crystal  space group  method  computed band gap [eV]
Na5NpO4  #12  hybrid DFT (HSE06)  0.56
Ce6B2C3Br3  #10  hybrid DFT (HSE06)  0.00